Simulation summary

Compound  Symmetry  Method  Remark  Result
trigonal Al2In2NSb3  P3m1  PBEsol  -  C33 111.6 GPa; C44 19.21 GPa; Poisson's ratio from the Hill-averaged bulk and shear moduli 0.332; calculated Vickers hardness (empirical relation) 3.128 GPa; aggregate compressional wave velocity V_P 4.005 km s⁻¹; polycrystalline shear wave velocity 2.006 km s⁻¹
tetragonal CuRuBaGe2  I-4m2  PBEsol  -  C33 68.02 GPa; C44 46.29 GPa; free-carrier plasma energy averaged over all directions 3.370 eV; Drude ħω_p (ab-plane component) 3.856 eV; intraband plasma energy for polarisation parallel to the c axis 2.081 eV; ⟨ρλ⟩ (orientational average) 17.98 10⁻¹⁶ Ω m²
tetragonal AlHg2CuS4  I-4  PBEsol  -  C33 88.72 GPa; C44 33.46 GPa; Poisson's ratio from the Hill-averaged bulk and shear moduli 0.353; aggregate compressional wave velocity V_P 4.176 km s⁻¹; polycrystalline shear wave velocity 1.991 km s⁻¹; elastic Debye temperature θ_D 240.3 K
hexagonal CdPdSr  P-6m2  PBEsol  -  C33 43.45 GPa; C44 21.68 GPa; free-carrier plasma energy averaged over all directions 5.018 eV; Drude ħω_p (ab-plane component) 5.476 eV; intraband plasma energy for polarisation parallel to the c axis 3.944 eV; ⟨ρλ⟩ (orientational average) 15.84 10⁻¹⁶ Ω m²
VWRh6  P4/mmm  PBEsol  -  C33 480.5 GPa; C44 217.8 GPa; Poisson's ratio from the Hill-averaged bulk and shear moduli 0.252; aggregate compressional wave velocity V_P 6.462 km s⁻¹; polycrystalline shear wave velocity 3.723 km s⁻¹; elastic Debye temperature θ_D 515.9 K
Pd5GaSe  P4/mmm  PBEsol  -  C33 199.8 GPa; C44 62.35 GPa; Poisson's ratio from the Hill-averaged bulk and shear moduli 0.367; aggregate compressional wave velocity V_P 4.650 km s⁻¹; polycrystalline shear wave velocity 2.128 km s⁻¹; elastic Debye temperature θ_D 286.9 K
rhombohedral Nb3C2  R3m  PBEsol  -  C33 418.0 GPa; C44 67.66 GPa; free-carrier plasma energy averaged over all directions 4.254 eV; Drude ħω_p (ab-plane component) 4.511 eV; intraband plasma energy for polarisation parallel to the c axis 3.685 eV; ⟨ρλ⟩ (orientational average) 12.32 10⁻¹⁶ Ω m²
trigonal WTiS3Se  P3m1  GFN1-xTB (tight binding)  doubtful: it relaxed to a cell whose proportions differ from the given one's by over 8%  C33 89.42 GPa; C44 3.74 GPa; Poisson's ratio from the Hill-averaged bulk and shear moduli 0.332
CuIn3Sb2S2  P-4m2  LDA  -  C33 62.35 GPa; C44 24.27 GPa; Poisson's ratio from the Hill-averaged bulk and shear moduli 0.351; aggregate compressional wave velocity V_P 3.884 km s⁻¹; polycrystalline shear wave velocity 1.862 km s⁻¹; elastic Debye temperature θ_D 208.7 K
hexagonal Cu3Ti  P63/mmc  PBEsol  -  C33 287.2 GPa; C44 57.60 GPa; Poisson's ratio from the Hill-averaged bulk and shear moduli 0.382; aggregate compressional wave velocity V_P 5.166 km s⁻¹; polycrystalline shear wave velocity 2.254 km s⁻¹; elastic Debye temperature θ_D 325.7 K
trigonal VW3NbC5  P3m1  PBEsol  -  C33 861.6 GPa; C44 170.0 GPa; Poisson's ratio from the Hill-averaged bulk and shear moduli 0.262; aggregate compressional wave velocity V_P 7.150 km s⁻¹; polycrystalline shear wave velocity 4.064 km s⁻¹; elastic Debye temperature θ_D 619.1 K
tetragonal IrTaSr  P4/nmm  PBEsol  -  C33 52.10 GPa; C44 27.82 GPa; free-carrier plasma energy averaged over all directions 3.894 eV; Drude ħω_p (ab-plane component) 4.650 eV; intraband plasma energy for polarisation parallel to the c axis 1.495 eV; ⟨ρλ⟩ (orientational average) 15.64 10⁻¹⁶ Ω m²
tetragonal GaCa3N3  P4/mmm  rev-vdW-DF2  -  C33 150.0 GPa; C44 38.24 GPa; Poisson's ratio from the Hill-averaged bulk and shear moduli 0.245; aggregate compressional wave velocity V_P 6.353 km s⁻¹; polycrystalline shear wave velocity 3.693 km s⁻¹; elastic Debye temperature θ_D 481.0 K
Co3ZnAl2  P4/mmm  HSE06  -  C33 321.4 GPa; C44 155.1 GPa; Poisson's ratio from the Hill-averaged bulk and shear moduli 0.217; aggregate compressional wave velocity V_P 7.103 km s⁻¹; polycrystalline shear wave velocity 4.268 km s⁻¹; elastic Debye temperature θ_D 627.5 K
tetragonal PtMn3C  P-4m2  r²SCAN  -  C33 318.7 GPa; C44 84.22 GPa; largest normal-mode wavenumber at the simulation cell's Brillouin-zone center 674.0 cm⁻¹; maximum local spin moment 3.291 μB; Poisson's ratio from the Hill-averaged bulk and shear moduli 0.241; aggregate compressional wave velocity V_P 5.187 km s⁻¹
HfAgZn4  P4/mmm  PBEsol  -  C33 141.3 GPa; C44 80.70 GPa; free-carrier plasma energy averaged over all directions 5.762 eV; Drude ħω_p (ab-plane component) 6.387 eV; intraband plasma energy for polarisation parallel to the c axis 4.245 eV; ⟨ρλ⟩ (orientational average) 11.45 10⁻¹⁶ Ω m²
Cs5CuSb2  R-3m  PBEsol  -  C33 36.25 GPa; C44 3.03 GPa; Poisson's ratio from the Hill-averaged bulk and shear moduli 0.343; aggregate compressional wave velocity V_P 2.109 km s⁻¹; polycrystalline shear wave velocity 1.030 km s⁻¹; elastic Debye temperature θ_D 98.86 K
trigonal NbMnLaO6  P312  PBEsol  -  C33 179.9 GPa; C44 52.89 GPa; maximum local spin moment 2.511 μB; Poisson's ratio from the Hill-averaged bulk and shear moduli 0.340; aggregate compressional wave velocity V_P 6.374 km s⁻¹; polycrystalline shear wave velocity 3.137 km s⁻¹
tetragonal PtBaTe  I41md  PBEsol  -  C33 136.3 GPa; C44 17.95 GPa; Poisson's ratio from the Hill-averaged bulk and shear moduli 0.340; aggregate compressional wave velocity V_P 3.350 km s⁻¹; polycrystalline shear wave velocity 1.648 km s⁻¹; elastic Debye temperature θ_D 181.2 K
V2TiSiC4  P3m1  PBEsol  -  C33 315.2 GPa; C44 47.67 GPa; Poisson's ratio from the Hill-averaged bulk and shear moduli 0.348; aggregate compressional wave velocity V_P 8.438 km s⁻¹; polycrystalline shear wave velocity 4.070 km s⁻¹; elastic Debye temperature θ_D 606.2 K
tetragonal GaZrSc2C  P4/mmm  HISS  -  C33 330.2 GPa; C44 95.68 GPa; Poisson's ratio from the Hill-averaged bulk and shear moduli 0.171; aggregate compressional wave velocity V_P 7.402 km s⁻¹; polycrystalline shear wave velocity 4.662 km s⁻¹; elastic Debye temperature θ_D 586.5 K
rhombohedral ScYO3  R3c  r²SCAN  -  C33 191.6 GPa; C44 79.69 GPa; Poisson's ratio from the Hill-averaged bulk and shear moduli 0.288; aggregate compressional wave velocity V_P 7.468 km s⁻¹; polycrystalline shear wave velocity 4.073 km s⁻¹; elastic Debye temperature θ_D 576.5 K
BaLa  P-6m2  HSE06  -  C33 32.71 GPa; C44 6.07 GPa; Poisson's ratio from the Hill-averaged bulk and shear moduli 0.338; aggregate compressional wave velocity V_P 2.193 km s⁻¹; polycrystalline shear wave velocity 1.085 km s⁻¹; elastic Debye temperature θ_D 99.18 K
tetragonal CuMo4Nb3  I4/mmm  HSE06  -  C33 311.5 GPa; C44 39.09 GPa; Poisson's ratio from the Hill-averaged bulk and shear moduli 0.394; aggregate compressional wave velocity V_P 5.510 km s⁻¹; polycrystalline shear wave velocity 2.308 km s⁻¹; elastic Debye temperature θ_D 308.9 K